Simulation summary

DFT (PBEsol) predicts that a Ta dopant on a Zr site in ZrAgCu4 (F-43m) (substitution level 1/4) (remark: doubtful: the average over energy may be far from the value at the Fermi level itself, and can even change the other way) has a D(E) averaged from about 0.4 eV below to about 0.4 eV above EF of 0.444 states/eV per atom.

RPBE predicts that neutral antisite Sn on the Te sublattice in SnCdSeTe (R3m) (supercell size: 28 atoms) has a D(E) averaged from about 0.4 eV below to about 0.4 eV above EF of 0.222 states/eV per atom.